Ba2Zn(PO4)2 (C2/m) / HSE06 hybrid DFT / calculated direct band gap 5.70 eV / calculated Eg^SOC 5.43 eV
La4Pd12Al (Im-3m) / r2SCAN meta-GGA / ε2^inter(0.5 eV) 37 / ε2^inter(0.75 eV) 26 / ε2^inter(1 eV) 29 / ε2^inter(1.25 eV) 23 / ε2^inter(1.5 eV) 18 / ε2^inter(2 eV) 16
CeMn2SnO6 (R3) / HSE06 hybrid DFT / highest Mn on-site moment magnitude within atom-centered spheres 4.17 Bohr magnetons
La2Mg4RhPt (Amm2) / r2SCAN meta-GGA / reflectivity (450 nm) 55 % / reflectivity (550 nm) 58 % / reflectivity (633 nm) 55 % / reflectivity (650 nm) 54 %
La4RhSn2 (P21/m) / r2SCAN meta-GGA / net μ_spin (SOC) 0.36 μB per formula unit
Tl2SrGeI6 (R3) / r2SCAN+rVV10 / V/N 42.6 Å³ per atom
Cs3PuS3 (P-1) / HSE06 hybrid DFT / calculated band gap 2.56 eV
Cd2(BO3)(OH)·H2O (P1) / r2SCAN meta-GGA / energy separation ΔE to the next valence band 0.46 eV
Fr3SiTe3 (C2/m) / r2SCAN+rVV10 / average net Bader charge per Fr atom 0.76 e / average net Bader charge per Si atom 0.73 e / average net Bader charge per Te atom -1.01 e
Ca2BiMnO6 (Cmc21) / r2SCAN+U / bulk modulus B 72 GPa
erbium orthoborate (ErBO3) (C2/c) / r2SCAN meta-GGA / electron effective mass at 16° from the normal to the ab plane 1.2 m₀ / effective electron mass at 16° to the a direction 1.4 m₀ / electron mass parallel to the b-axis 2.4 m₀
Hf2MnCo6 (Fmmm) / r2SCAN meta-GGA / minimum Co–Co interatomic distance 2.28 Å / NN Mn–Co separation 2.43 Å / NN Hf–Co separation 2.69 Å
Na2TlGdO4 (Fmmm) / r2SCAN meta-GGA / magnetic moment 0.00 μB/atom
Tl3MoF6 (R-3m) / r2SCAN+U / average net Bader charge per Tl atom 0.85 e / average net Bader charge per Mo atom 2.14 e / average net Bader charge per F atom -0.78 e
MgAg6Al5 (Cmmm) / r2SCAN meta-GGA / Ag 4d electron count per atom (filled states) 9.8 / Ag 4d-band center vs. EF (occupied states) -5.96 eV / Al 3p electron count per atom (filled states) 2.6 / Al 3p-band center vs. EF (occupied states) -3.98 eV
Ba3CaTc2O9 (P-3m1) / r2SCAN meta-GGA / Tc quadrupolar coupling magnitude 14.1 MHz / highest nuclear quadrupole resonance frequency of technetium 2.35 MHz
η-Cu2In / r2SCAN meta-GGA / formation energy 0.06 eV/atom; vs lab value: formation enthalpy -24 kJ/mol (η)
Ca3InAs2N (Immm) / r2SCAN meta-GGA / As quadrupolar coupling magnitude 81.7 MHz / highest nuclear quadrupole resonance frequency of arsenic 46.7 MHz / electric field gradient (EFG) Vzz at nitrogen nuclei 8.71 ×10²¹ V/m² / EFG asymmetry parameter η at the N site 0.47 / N quadrupolar coupling magnitude 4.30 MHz / highest nuclear quadrupole resonance frequency of nitrogen 3.73 MHz
hafnium monosulfide (HfS) (I41md) / r2SCAN meta-GGA / effective mass of conduction electrons within the a–b plane 0.29 m₀ / effective electron mass in the c direction 0.52 m₀
Ba3Fe2HfO8 (P-3m1) / r2SCAN+U / hole eff. mass (ab plane) 30 m₀ / hole effective mass along c 2.5 m₀
C8H11ClN4S (P-1) / r2SCAN+rVV10 / hull distance 242 meV per atom / atomisation energy per atom 4.52 eV/atom / crystallographic density Dx 1.54 g cm⁻³
C17H15N3 (P-1) / HSE06 hybrid DFT / calculated band gap 2.88 eV
Y2FeNi9 (Cmmm) / r2SCAN meta-GGA / fractional change in magnetic moment per fractional change in volume 0.90 / bulk modulus 159 GPa
ScTe5 (Cm) / r2SCAN+rVV10 / reflectivity (450 nm) 47 % / reflectivity (550 nm) 47 % / reflectivity (633 nm) 48 % / reflectivity (650 nm) 48 %
BaPd2SnAs (I4/mmm) / r2SCAN meta-GGA / V/N 22.6 Å³ per atom
marcasite-type ruthenium dinitride / r2SCAN meta-GGA / magnetic moment 0.00 μB/atom
Ti8CoGa2 (Immm) / r2SCAN meta-GGA / plasma frequency ωp 1.73 eV / rms Fermi velocity ⟨v_F²⟩^(1/2) 1.85 ×10⁵ m/s / resistivity–mean free path product (ρλ) 32.6 ×10⁻¹⁶ Ω m² / smallest intraband plasma frequency 0.84 eV / ωp,max 2.12 eV / ρλ product along the best axis 22.4 ×10⁻¹⁶ Ω m²
Zr3Zn2O (P4132) / r2SCAN meta-GGA / 11 component of the elastic stiffness tensor in Voigt notation 235 GPa / 12 component of the elastic stiffness tensor in Voigt notation 83.9 GPa / 44 component of the elastic stiffness tensor in Voigt notation 71.2 GPa
La2Pt4ZnGe3 (P-4m2) / r2SCAN meta-GGA / density of states at the Fermi energy including spin-orbit interaction 0.49 per eV per atom
YbMgNiH4 (P213) / r2SCAN + SOC / spin-splitting energy ΔE (VB) 6 meV / spin splitting of the conduction band 10 meV
V2CoRhGe2 (Pm) / HSE06 hybrid DFT / calculated direct band gap 1.31 eV / calculated Eg^SOC 1.29 eV
Ti3AuCN (P-3m1) / r2SCAN meta-GGA / real part of the dielectric function at 633 nm -1.8 / optical dielectric constant (imaginary part, 633 nm) 18